{"compound": "Be4ZrN4", "space_group": "P2/c, No. 13", "method": "DFT-r2SCAN", "density [g/cc]": 3.93, "cohesive energy per atom [eV per atom]": 5.67}